First-principles data

Within r2SCANh, CuFeC<sub>2</sub>O<sub>6</sub> in P-1 is found to have an energy of formation of -1.39 eV per atom.
Within r2SCAN+rVV10, PdAgLiI<sub>6</sub> in R-3 is found to have a volume of 31.6 Å³ per atom.
Within DFT (r2SCAN), MnTiSb<sub>4</sub> in I422 is found to have a volume of 21.8 Å³ per atom.
Al<sub>3</sub>Hf<sub>5</sub>C in P6<sub>3</sub>/mcm was studied in DFT (r2SCAN), where its density equals 10.09 g/cm³, its energy above competing phases equals 66 meV/atom, its cohesive energy equals 6.10 eV/atom and its states at Fermi level equals 0.67 per eV per atom.
Y2Fe3Ir in R-3m was studied in DFT (r2SCAN), where its volume equals 17.1 Å³ per atom.
SrLaTiMoO6 in Pc was studied in DFT (r2SCAN), where its net moment equals 0.00 μB per atom.
AgMnF5 in C2/c was studied in DFT (r2SCAN), where its density equals 4.20 g/cm³, its energy above competing phases equals 33 meV/atom and its cohesive energy equals 3.73 eV/atom.
Within DFT (r2SCAN), IrVSb in F-43m is found to have an energy of formation of -0.43 eV per atom.